At the DFT (r2SCAN) level, TaRu8 (I4/mmm) (-0.5% uniaxial strain along [001]) shows an electronic density of states near the Fermi level (within about 0.2 eV) of 1.081 states/eV per atom, a strain energy of 0.344 meV per atom and a uniaxial tensile stress (negative in compression) of -1.543 GPa.
At the rev-vdW-DF2 level, CrPTe3 (C2/m) (+2% (001) biaxial strain) shows an electronic density of states near the Fermi level (within about 0.2 eV) of 0.381 states/eV per atom, a spin polarization near the Fermi level of -5.78 %, a largest local magnetic moment (spin contribution) of 2.823 μB, a strain energy of 6.100 meV per atom and an average in-plane normal stress (+ tensile, − compressive) of 1.714 GPa.